Calculated properties

WMo3Te5Se3 (Pm); r²SCAN+rVV10; enthalpy of formation -0.41 eV/atom
orthorhombic TiNiSi (Pnma); DFT-r2SCAN; enthalpy of formation -0.87 eV/atom
NbMoS4 (Cm); r²SCAN+rVV10 (remark: doubtful: it includes the strain energy of another functional's geometry); enthalpy of formation -1.15 eV/atom
Cs2Li2Br3Cl (P4mm); DFT-PBE; enthalpy of formation -1.80 eV/atom
HfTiV2O8 (Cm); PBE+rVV10L (remark: doubtful: it includes the strain energy of another functional's geometry); enthalpy of formation -2.85 eV/atom
In2GaAlAs3N (Pm); DFT-PBE; enthalpy of formation -0.24 eV/atom
NiRu (P4/mmm); DFT-r2SCAN; enthalpy of formation 0.18 eV/atom
ordered Zr0.5Ti0.5Si2 (C2/m); DFT (LDA) (remark: doubtful: it includes the strain energy of another functional's geometry); enthalpy of formation -0.69 eV/atom
LiVO3 (C2/c); WC (remark: doubtful: it includes the strain energy of another functional's geometry); enthalpy of formation -2.33 eV/atom
AgTePS (Cc); AM05; enthalpy of formation 0.03 eV/atom
YCo2Ge2 (I4/mmm); PET-OMat-S (machine-learned potential); enthalpy of formation -0.61 eV/atom
Hf4PdCd (C2/m); DFT-r2SCAN (remark: doubtful: it includes the strain energy of another functional's geometry); enthalpy of formation -0.29 eV/atom